Calculated properties

Si<sub>3</sub>Ge<sub>3</sub>N<sub>8</sub> in R3, neutral germanium vacancy, 28-atom supercell
functional: r²SCAN
total spin moment per cell: 4 Bohr magnetons
largest on-site spin moment: 0.567 Bohr magnetons

HfSnSe4 in P-3m1, Cl substituting for Se (next to 3 Hf), 1 in 16
functional: r2SCAN+D3(BJ)
remark: doubtful
total spin moment per cell: 0.334 Bohr magnetons
largest on-site spin moment: 0.062 Bohr magnetons